Calculated properties

- trigonal MgLaPt in P31m, #157: DFT (r2SCAN) N(E) within ~0.4 eV of EF 0.693 states/eV per atom
- orthorhombic ScZrZn3 (001) surface in Cmcm, #63, 8.5 Å film: SG4 WF 3.9 eV
- monoclinic LuBiO4 in P21/c, #14: DFT-PBEsol (remark: doubtful) direction-averaged hole mass mh (harmonic mean) 3.783 m_e
- rhombohedral GaAl6P6As in R3m, #160, neutral aluminum vacancy (VAl) (site 3 of 6), 42-atom cell: MS1 theoretical largest gap near EF 0.882 eV, theoretical electronic gap between occupied and empty levels 0.170 eV